Calculations on the conversion of adsorbed CH3 and adsorbed oxygen into adsorbed CH2 and adsorbed OH on Ir(211) with rev-vdW-DF2 yield a C-H distance in the transition state (breaking bond) of 1.62 Å, a H-O distance in the transition state (forming bond) of 1.37 Å, a magnitude of the transition state's imaginary frequency (rigid slab) of 1509 cm-1, a net Bader charge on the adsorbate in the transition state of -0.73 e and a zero-point correction to the forward barrier of -0.13 eV.
Calculations on amorphous indium gallium oxide with In:Ga = 1:5 with DD-PBE0 (remark: a learned potential made the glass; larger cells give narrower gaps) yield a calculated gap with tail states of 4.31 eV.
With r2SCAN+rVV10, we obtain for Ba-doped monoclinic ZrO2 (P21/c) with Ba on 6.25% of cation sites and charge-compensating vacancies on 3.12% of O sites (in-plane lattice fixed to the polar phase's (001) plane at 0% biaxial strain, most stable orientation of this phase, one Zr30Ba2O62 special quasirandom structure) a density of 5.895 g/cm³ and an effective polar phonon frequency of 334 cm-1.
Calculations on perovskite (SrTiO3)_8 containing 4 Sr-site La and 4 Ti-site Al (one quasi-random cell, stress-free, space group Cc, pseudocubic axes a ≤ b ≤ c, single domain at 0 K and fixed strain) with GGA-PBEsol (remark: the same calculation in r2SCAN+rVV10 missed its lab check; omits the quantum motion that keeps real SrTiO3 non-polar) yield a lowest principal static permittivity of 42.1, a middle principal static permittivity of 44.3 and a highest principal static permittivity of 56.2.
With r²SCAN, we obtain for an O atom (bonded to 1 In, 1 Ga and 2 Zn; 3.74 Å from the defect) at interstitial H (charge -1; as a hydroxyl; nearest metals Ga at 2.5 Å, In at 2.5 Å, In at 2.6 Å, In at 2.7 Å and Zn at 2.8 Å) in In-Ga-Zn oxide (amorphous, 1:1:4 metal atomic ratio) (remark: such values missed their lab check; a learned potential made the glass; it may ionize in a larger cell; metals trap two of the electrons, and in HSE06 such forms are almost never as stable as charge +1; includes a lasting rearrangement of the glass; the sign means little, as η is near 1) a quadrupole coupling C_Q of ¹⁷O of 2.89 MHz and a field-gradient asymmetry η of 0.93.
With B2GP-PLYP-D3(BJ)//ωB97X-D3(BJ), we obtain for the gas-phase dissociative ionization e⁻ + GaHMeCl → GaMeCl + H⁺ + 2 e⁻ (remark: not checked against measurements) a thermochemical threshold energy at 0 K of 16.82 eV.
Calculations on a Zn atom (bonded to 4 O; 2.78 Å from the defect) at an O vacancy holding two H (charge +2; as one H on metal and a hydroxyl; the missing O was bonded to 1 In, 1 Ga and 1 Zn; nearest metals Zn at 1.9 Å, Ga at 2.0 Å, In at 2.5 Å, Ga at 2.7 Å and Ga at 3.1 Å) in amorphous InGaZnO4 (a-InGaZnO4) with LAK on r2SCAN geometries (remark: such values missed their lab check; a learned potential made the glass) yield a quadrupole coupling C_Q of ⁶⁷Zn of -19.5 MHz.
With r2SCAN with semicore states, we obtain for a Ga atom (bonded to 5 O at 1.88 to 2.16 Å) in a-InGaO (In:Ga = 1:1) (defect-free quenched configuration #2) (remark: such values missed their lab check; a learned potential made the glass) a quadrupole coupling C_Q of ⁷¹Ga of -10.3 MHz.
With rev-vdW-DF2, we obtain for Rh(cyclo[C(CHCH3)CHCHCHCH]) adsorbed on Rh(111) precovered with 3.0 I per nm² (supercell area of 1.01 nm²) a shortest bond from adsorbate Rh to surface Rh of 2.46 Å, a shortest bond from adsorbate C to surface Rh of 2.11 Å, a longest Rh-C bond length within the adsorbate of 2.24 Å and a longest C-C bond length within the adsorbate of 1.51 Å.
Calculations on the gas-phase ligand exchange Mo(CH2CHCH2)Cp(CO)2 + Si2H6 → MoHCp(CO)2 + CH2CHCH2SiH2SiH3 with ωB97M-V//ωB97X-D3(BJ) (remark: not checked against measurements) yield a reaction enthalpy at 298 K of 143.9 kJ/mol, a Gibbs energy of reaction at 100 °C and 1 bar of 125.4 kJ/mol, a Gibbs energy of reaction at 200 °C and 1 bar of 120.9 kJ/mol, a Gibbs energy of reaction at 300 °C and 1 bar of 116.5 kJ/mol and a Gibbs energy of reaction at 400 °C and 1 bar of 112.1 kJ/mol.
Calculations on C incorporated on the Al sublattice complexed with an interstitial H atom in alpha-alumina in R-3c (charge +1, spin 1/2, about C1 symmetry, nucleus: Al with 6 O at 1.82 to 2.22 Å, 3.23 Å from the atom with the most spin) with DD-PBE0 on HSE06 geometries (remark: this charge is never the stable one) yield a quadrupole coupling eQVzz/h of ²⁷Al of 5.57 MHz and a net spin on the atom (in its Voronoi cell) of 0.006 electrons.
With ωB97X-D3(BJ), we obtain for gaseous BCl2(OiPr)⁻ (doublet, anion of: dichloro(isopropoxy)borane) (remark: the ion is at best metastable) a shortest B-Cl distance (center to ligand) of 1.863 Å, a longest B-Cl distance (center to ligand) of 1.923 Å, a B-O distance of 1.413 Å, a Cl-B-Cl angle of 110 degrees, a smallest Cl-B-O angle of 110 degrees and a largest Cl-B-O angle of 113 degrees.